Q: What does HSE06 give for a defect pair of a zirconium-on-aluminum substitution and a germanium-on-aluminum substitution in corundum (Al₂O₃) (charge +1, spin 1/2, about C3 symmetry, nucleus: Al with 6 O at 1.82 to 2.03 Å, 3.76 Å from the atom with the most spin, mean of 3 alike) (remark: this charge is never the stable one; the isotropic part lacks core polarization)?
A: The principal ²⁷Al hyperfine coupling of smallest magnitude is 6.91 MHz, the ²⁷Al principal hyperfine constant Aii (middle in magnitude) is 7.33 MHz and the ²⁷Al principal hyperfine constant Aii (largest in magnitude) is 9.90 MHz.

Q: What does rev-vdW-DF2 give for the surface reaction Mo(C₆H₆)₂_ads → Mo(C₆H₆)_ads + C₆H₆_ads over Mo(321) (remark: this method puts whole depositions too far uphill; an adsorbate's ring lies on the surface, and has nearly left its metal)?
A: The reaction energy for separately adsorbed reactants and products is -0.72 eV.

Task: estimate the HISS result for a Si dangling bond bonded to two Si atoms and one Ge atom near the SiO₂/strained Si₀.₇₅Ge₀.₂₅(110) interface, Si₀.₇₅Ge₀.₂₅ at the in-plane lattice constant of Si (0.8 Å into the Si0.75Ge0.25 from interface 2, total charge +1, reaction: Si-H → bare Si + H in a nearby bond) (remark: one path at one site in one model; an end point may not be fully relaxed; the climb out of an intermediate well exceeds this barrier; more than one step, with one saddle converged; the products have a lower arrangement; the same calculation in HSE06 missed its lab check).
Answer: backward barrier 0.75 eV

Q: What does r2SCAN give for an arsenic monovacancy in cubic BAs (F4̄3m, No. 216) (net magnetization 0 μB (q = +1), 1 μB (q = 0)) (remark: the same atoms are lower as another defect; such barriers missed their lab check, and real ones can be far lower)?
A: The classical hole capture barrier at charge 0 from the configuration coordinate diagram is 0.74 eV and the Marcus activation energy for hole capture by the defect in charge state 0 is 0.83 eV.

Task: estimate the r2SCAN+rVV10 result for the reaction SiH3CH3(g) → SiH3* + CH3* (dissociative adsorption; the two halves go to neighbouring atoms of two dimers in one row) at whichever two nearby dimer atoms give the lowest path (bare Ge and bare Ge) on clean germanium (001) surface with a 2×1 reconstruction (2.56 nm² surface cell).
Answer: R(Si-Ge) in the transition-state geometry, new bond 2.73 Å, R(C-Ge) in the transition-state geometry, new bond 2.25 Å, transition-state interatomic distance of the Si–C bond broken in the reaction 2.14 Å and lower bound on ν‡ (imaginary mode, absolute value) 303 1/cm

Task: estimate the PBEsol result for uncharged 180° DW, NbOI₂-type monolayer TiOCl₂ (started between two chains, two walls per 2 cells) (remark: not checked against measurements; the wall may be at a saddle, and functionals differ widely).
Answer: σDW (negative if stripe domains are more stable) 0.20 meV/Å and maximum polar displacement within a domain as a fraction of the single-domain value 1

Q: What does r2SCAN with semicore states give for an O atom (bonded to 1 In and 3 Zn at 1.91 to 2.26 Å) in amorphous InZnO_x (In/Zn = 5/1) (defect-free, melt-quenched sample 3) (remark: such values missed their lab check; a learned potential made the glass)?
A: The NQCC C_Q for ¹⁷O is -2.78 MHz.

Q: What does LAK with a full core hole on r2SCAN geometries give for an O atom (neighbours Zn at 1.92 Å (which has 4 O), In at 2.07 Å (5 O), In at 2.10 Å (6 O), In at 2.42 Å (6 O); 1.86 Å from the defect) at an O vacancy (charge +2; the missing O was bonded to 3 In and 1 Zn; nearest metals Zn at 1.9 Å, In at 2.3 Å, In at 2.6 Å, In at 2.7 Å and In at 3.2 Å) in amorphous InZnO_x (In/Zn = 2/1) (broadening of 1 eV, energy axis shifted so the ZnO peak matches experiment) (remark: such values missed their lab check; a learned potential made the glass)?
A: The oxygen K-edge photoabsorption onset (defined by σ reaching 0.25 Mb) is 531.85 eV, the O K-edge absorption centroid position in the 528–548 eV window is 538.33 eV, the energy position of peak 1 of 3 in the O K-edge X-ray absorption near-edge structure is 533.6 eV, the photon energy of O K-edge absorption peak 2 of 3 is 537.4 eV and the E_peak (O K-edge absorption, peak 3 of 3) is 544.3 eV.

Task: estimate the r2SCAN on HSE06 geometries result for a defect pair of a nitrogen-on-carbon substitution and a magnesium-on-silicon substitution in 4H-SiC (4H polytype, charge 0, spin 1/2, on the hexagonal site of C and the quasi-cubic site of Si, about C1 symmetry, nucleus: C with 3 Si at 1.85 to 1.87 Å and 1 Mg at 2.18 Å, with the most spin) (remark: in a test radical the isotropic part was over 25% off the all-electron value).
Answer: ¹³C Fermi contact term a 75.4 MHz and ¹³C anisotropic hyperfine parameter b (A∥ = a + 2b) 48.3 MHz

Q: What does PBE0-D3(BJ)/SMD//B3LYP-D4 with no outer waters give for the aqueous conversion of [Zr(H3SiO4)(OH)2(H2O)3]⁺ (distorted octahedral, singlet, ligand bound by 1 O, protonated at O ×3) to [Zr(H3SiO4)(OH)2(H2O)5]⁺ (dodecahedral, singlet, ligand bound by 1 O, protonated at O ×3) (balanced by liquid water; ligand, in any protonation state: silicate) (remark: not checked against measurements)?
A: The standard-state Gibbs free energy change (25 °C) is 50.4 kJ/mol.

Q: What does r2SCAN with semicore states give for an O atom (bonded to 1 Ga and 2 Zn at 1.83 to 1.99 Å) in amorphous GaZnO_x (Ga/Zn = 1/1) (defect-free, melt-quenched sample 6) (remark: such values missed their lab check; a learned potential made the glass; the sign means little, as η is near 1)?
A: The NQCC C_Q for ¹⁷O is 3.99 MHz.

Q: What does r2SCAN give for a Zn atom (bonded to 5 O; 3.86 Å from the defect) at an O vacancy holding one H (charge -1; as H on metal; the missing O was bonded to 1 In, 1 Ga and 1 Zn; nearest metals Ga at 1.8 Å, Zn at 1.9 Å, Zn at 2.5 Å, In at 2.7 Å and Ga at 3.6 Å) in amorphous mixed oxide of indium, gallium and zinc in the atomic proportions 2:1:2 (remark: such values missed their lab check; a learned potential made the glass; it may ionize in a larger cell; metals trap two of the electrons, and in HSE06 such forms are almost never as stable as charge +1; the sign means little, as η is near 1)?
A: The ⁶⁷Zn NQCC (C_Q) is 8.9 MHz and the asymmetry parameter of the nuclear quadrupole interaction is 0.96.

Task: estimate the r2SCAN result for a Zn atom (bonded to 4 O; 2.61 Å from the defect) at interstitial H (charge -1; as a hydroxyl; nearest metals Zn at 2.5 Å, Zn at 2.6 Å, Zn at 2.7 Å, Zn at 2.7 Å and In at 2.9 Å) in amorphous InZnO_x (In/Zn = 1/3) (remark: not checked against measurements; a learned potential made the glass; it may ionize in a larger cell; metals trap two of the electrons, and in HSE06 such forms are almost never as stable as charge +1; includes a lasting rearrangement of the glass; without the cell's charged background, about 0.2 eV higher per unit of positive charge; with the core hole its sign may differ).
Answer: initial-state Zn 1s core-level binding energy shift relative to the Zn average in the defect-free film -0.05 eV and Zn 1s binding energy shift in the initial-state approximation, relative to the same atom without the defect -0.08 eV

Q: What does rev-vdW-DF2 give for the reaction AlH2(EtCp)* → AlH(EtCp)* + H* on Al-terminated Ni2Al3(10-11) (remark: this method puts whole depositions too far uphill; an adsorbate's ring lies on the surface, and has nearly left its metal)?
A: The reaction energy for separately adsorbed reactants and products is 0.07 eV.

Task: estimate the HSE06 result for a defect pair of copper at an interstitial site and an yttrium-on-hafnium substitution in monoclinic HfO₂ (lowest-energy configuration for each charge state) (remark: not checked against measurements).
Answer: minimum eigenvalue of the elastic dipole tensor P(q = +2), electron chemical potential at the VBM (positive for a defect that expands the host) 12.7 eV, middle principal elastic dipole moment at charge +2, Fermi level at VBM (sign convention: positive expands the crystal) 17.4 eV and highest elastic dipole principal value for the defect with charge +2, Fermi level at the top of the valence band (expansion positive) 24.1 eV

Q: What does LAK on r2SCAN geometries give for an In atom (bonded to 6 O; 3.92 Å from the defect) at an O vacancy holding one H (charge +1; as H on metal; the missing O was bonded to 4 Zn; nearest metals Zn at 1.9 Å, Zn at 1.9 Å, Zn at 1.9 Å, Zn at 2.2 Å and Ga at 3.4 Å) in amorphous mixed oxide of indium, gallium and zinc in the atomic proportions 5:1:6 (remark: such values missed their lab check, which had only other elements; a learned potential made the glass; the sign means little, as η is near 1)?
A: The QCC C_Q for In-115 is -139 MHz.

Task: estimate the LAK with a full core hole on r2SCAN geometries result for an O atom (neighbours Zn at 1.94 Å (which has 4 O), Zn at 2.05 Å (4 O), In at 2.07 Å (5 O), Zn at 2.13 Å (4 O); 1.94 Å from the defect) at an O vacancy (charge +2; the missing O was bonded to 1 In, 1 Ga and 1 Zn; nearest metals Zn at 1.9 Å, In at 2.2 Å, Zn at 2.5 Å, Ga at 3.1 Å and Zn at 3.4 Å) in amorphous InGaZnO₄ quenched at 270 K/ps (remark: such values missed their lab check; a learned potential made the glass; includes a lasting rearrangement of the glass).
Answer: oxygen K-edge absorption threshold shift ΔE relative to the same atom in the absence of the defect 0.24 eV and ΔE_centroid (O K-edge XAS, relative to the same atom without the defect) 0.56 eV

Task: estimate the HSE06 on r2SCAN geometries result for an O atom (bonded to 3 In; 3.57 Å from the defect) at an O vacancy holding one H (charge -1; as H on metal; the missing O was bonded to 3 In and 1 Zn; nearest metals In at 1.6 Å, In at 2.0 Å, Zn at 2.1 Å, In at 2.7 Å and In at 3.4 Å) in amorphous mixed oxide of indium, gallium and zinc in the atomic proportions 5:1:3 (remark: such values missed their lab check; a learned potential made the glass; it may ionize in a larger cell; metals trap two of the electrons, and in HSE06 such forms are almost never as stable as charge +1).
Answer: NQCC C_Q for ¹⁷O 4.59 MHz

Task: estimate the r2SCAN result for amorphous Ta₄N with one added B atom (relaxation started from the biggest holes in the network, averaged over sites) (remark: a learned potential made the glass).
Answer: Bader effective charge of B at its stable site, positive for electron loss -1.32 e, VB(B), relaxed site 12.1 Å^3, local magnetic moment of B in the relaxed position 0 μ_B and nearest-neighbor distance of B in the relaxed structure 2.17 Å

Q: What does optB86b-vdW on r2SCAN geometries give for In migration by the vacancy mechanism in Mo3Si (Pm-3n) (on Mo's site, paired with a vacancy of Mo, rich limits set by the pure elements or spontaneous vacancies, ignoring other compounds) (remark: the same calculation in r2SCAN missed its lab check; an upper bound; diffusion in real samples may be far faster)?
A: The diffusion activation energy at the equilibrium vacancy concentration under Mo-rich conditions is 3.85 eV and the diffusion activation energy at the equilibrium vacancy concentration under Si-rich conditions is 3.44 eV.

Q: What does r2SCAN+rVV10 give for interstitial Ru in BiSbTe3 (P2/m) (an ordered alloy)?
A: The QTAIM charge of the Ru atom with the defect in the +2 charge state is 0.05 e, the QTAIM charge of the Ru atom with the defect in the +1 charge state is 0.01 e and the QTAIM charge of the Ru atom with the defect in the -2 charge state is -0.37 e.

Task: estimate the r2SCAN+rVV10//rev-vdW-DF2 result for the reaction Al(N(CH3)2)2* + RuCl4* → Al(N(CH3)2)2Cl* + RuCl3* on Al/Ru-terminated RuAl(110) (remark: the same calculation in rev-vdW-DF2 missed its lab check; the slab's lower magnetic state isn't used).
Answer: activation energy Ea (reference: reactants adsorbed separately) 0.36 eV

Task: estimate the ωB97X-D3(BJ) result for the gas-phase reaction Mo(CO)5 + SiH(OSiH3)3 → MoH(Si(OSiH3)3)(CO)5 (second reactant: a molecular model of a hydride; surface modeled: silica) (remark: the bond is only partly broken in the product).
Answer: hydrogen–silicon distance across the broken bond in the product 1.65 Å, Mayer bond order of the broken H-Si bond in the product 0.49, Mo–H internuclear separation for the product's new bond 1.77 Å, Mayer bond order between the newly bonded Mo and H atoms in the product 0.44, Mo–Si internuclear separation for the product's new bond 2.61 Å and Mayer bond order between the newly bonded Mo and Si atoms in the product 0.52

Q: What does LAK on r2SCAN geometries give for an O atom (neighbours Ga at 1.81 Å (which has 4 O), Ga at 1.99 Å (4 O), In at 2.13 Å (4 O); 2.36 Å from the defect) at an O vacancy with one H 2.2 Å away (charge -1; as H on metal; the missing O was bonded to 2 Ga and 1 Zn; the metals nearest to the vacant site are Ga at 1.6 Å, Zn at 1.7 Å, Ga at 2.7 Å, Zn at 3.1 Å and Zn at 3.2 Å) in amorphous mixed oxide of indium, gallium and zinc in the atomic proportions 1:1:2 (remark: such values missed their lab check; a learned potential made the glass; metals trap two of the electrons, and in HSE06 such forms are almost never as stable as charge +1; includes a lasting rearrangement of the glass)?
A: The NQCC C_Q for ¹⁷O is 4.34 MHz and the asymmetry parameter of the nuclear quadrupole interaction is 0.39.